- WRhO4 (space group Cmmm): DFT (r2SCAN) N(E) within ~0.4 eV of E_F 0.223 states/eV per atom, Voigt–Reuss–Hill shear modulus 105.1 GPa, VRH Young's modulus 277.4 GPa, maximum zone-centre vibrational frequency of the computational cell 768.0 cm⁻¹, VRH Poisson's ratio 0.320, speed of sound (longitudinal, polycrystalline) 6.682 km/s
- orthorhombic Sc3Hf2AlRh6 (space group Immm), -3.6% biaxial strain in the (010) plane, other dimensions held: hybrid DFT (HSE06) N(E) within ~0.4 eV of E_F 0.444 states/eV per atom, strain-induced change in total energy 51.97 meV per atom, average in-plane stress (tensile positive) -15.07 GPa
- tetragonal Fe2Co4AlGaC2 (space group I4/mmm): r2SCAN+rVV10 N(E) within ~0.4 eV of E_F 0.566 states/eV per atom, spin polarisation near the Fermi level -33.22 %, largest single-site spin moment (m_max) 2.128 μB
- tetragonal Ba6InGaO10 (space group I-42m): rev-vdW-DF2 N(E) within ~0.4 eV of E_F 1.067 states/eV per atom
- rhombohedral Pt6SnPb5 (space group R32), -1.5% biaxial strain in the (0001) plane: OFR2 N(E) within ~0.4 eV of E_F 0.443 states/eV per atom, strain-induced change in total energy 6.666 meV per atom, average in-plane stress (tensile positive) -3.232 GPa
- NaCl-type LuSe: WC N(E) within ~0.4 eV of E_F 0.457 states/eV per atom
- CuAu-I-type IrMn, +1.8% shear strain between [110] and [001]: DFT (LDA) N(E) within ~0.4 eV of E_F 1.086 states/eV per atom, largest single-site spin moment (m_max) 2.226 μB, strain-induced change in total energy 3.312 meV per atom, shear stress component 4.803 GPa
- orthorhombic Sc2ZnCdSn2 (space group Amm2): DFT (PBEsol) N(E) within ~0.4 eV of E_F 0.450 states/eV per atom, maximum zone-centre vibrational frequency of the computational cell 221.3 cm⁻¹
- trigonal Sr3Ag2Sn2P4 (space group P-3m1), on the lattice of Sr3Ag2Zn2P4: optB88-vdW N(E) within ~0.4 eV of E_F 0.190 states/eV per atom
- magnetite (Fe3O4) (space group Fd-3m), +1.5% uniaxial strain along [001]: DFT (r2SCAN) N(E) within ~0.4 eV of E_F 0.479 states/eV per atom, spin polarisation near the Fermi level -99.90 %, largest single-site spin moment (m_max) 3.961 μB, strain-induced change in total energy 1.050 meV per atom, uniaxial stress (+ tensile, − compressive) 2.136 GPa [experiment: unstrained Fe3O4 (Fd-3m): ordered moment = 3.82 μB (single crystal, for Fe, 298 K, A (tetrahedral) site, 1.2% Ti, room temperature uncertain)]
- tetragonal ZrTe (space group P4/nmm): DFT (LDA) N(E) within ~0.4 eV of E_F 0.664 states/eV per atom
- tetragonal Ca10MgCd (space group I4/mmm): DFT (LDA) N(E) within ~0.4 eV of E_F 1.034 states/eV per atom, maximum zone-centre vibrational frequency of the computational cell 222.7 cm⁻¹, excess enthalpy over a mechanical mixture of P4/mmm Ca5Mg and P4/mmm Ca5Cd 1.508 meV per atom
- rhombohedral MoTe3S8 (space group R-3m): r2SCAN+rVV10 N(E) within ~0.4 eV of E_F 0.200 states/eV per atom, spin polarisation near the Fermi level 86.12 %, maximum zone-centre vibrational frequency of the computational cell 306.8 cm⁻¹, largest single-site spin moment (m_max) 1.592 μB
- trigonal Nb5WC3N3 (space group P3m1): hybrid DFT (HSE06) N(E) within ~0.4 eV of E_F 0.271 states/eV per atom
- Co8B3C (space group P422): HISS (remark: doubtful: the cell isn't fully relaxed) N(E) within ~0.4 eV of E_F 0.167 states/eV per atom, spin polarisation near the Fermi level 24.43 %, largest single-site spin moment (m_max) 1.758 μB
- orthorhombic HfCoNiGa (space group Imm2): DFT (r2SCAN) (remark: doubtful: the cells may be in different spin or electronic states, so their differences needn't come from the stated change) N(E) within ~0.4 eV of E_F 0.789 states/eV per atom
- monoclinic V4Se5S3 (space group Cm): vdW-DF2 N(E) within ~0.4 eV of E_F 0.631 states/eV per atom, spin polarisation near the Fermi level 62.79 %, largest single-site spin moment (m_max) 1.241 μB, excess enthalpy over a mechanical mixture of R-3m VSe2 and R-3m VS2 -7.645 meV per atom
- cubic Co3Ge (space group Pm-3m): HSE12s N(E) within ~0.4 eV of E_F 0.265 states/eV per atom, spin polarisation near the Fermi level 4.02 %, largest single-site spin moment (m_max) 1.827 μB
- Ruddlesden-Popper Sr3Fe2O6: DFT (r2SCAN) (remark: not the ground state) N(E) within ~0.4 eV of E_F 0.165 states/eV per atom, spin polarisation near the Fermi level -50.40 %, largest single-site spin moment (m_max) 3.730 μB
- orthorhombic V3Mn6ZnCd2 (space group Cmmm): DFT (PBEsol) (remark: doubtful) N(E) within ~0.4 eV of E_F 0.669 states/eV per atom, spin polarisation near the Fermi level -32.87 %, Voigt–Reuss–Hill shear modulus 76.60 GPa, VRH Young's modulus 196.1 GPa, maximum zone-centre vibrational frequency of the computational cell 297.5 cm⁻¹, largest single-site spin moment (m_max) 2.044 μB
- tetragonal RuCoNiAl3 (space group P4mm): SCAN N(E) within ~0.4 eV of E_F 0.383 states/eV per atom
- monoclinic BaSrBi10 (space group C2/m), +4.5% shear strain between [010] and [100]: hybrid DFT (HSE06) N(E) within ~0.4 eV of E_F 0.442 states/eV per atom, shear stress component 0.468 GPa
- tetragonal ScTiGe (space group P4/nmm): hybrid DFT (HSE06) N(E) within ~0.4 eV of E_F 0.542 states/eV per atom, maximum zone-centre vibrational frequency of the computational cell 323.2 cm⁻¹
- orthorhombic Ir6Zn3ZrAl2 (space group Immm), +0.75% biaxial strain in the (100) plane: r2SCAN+SOC N(E) within ~0.4 eV of E_F 0.236 states/eV per atom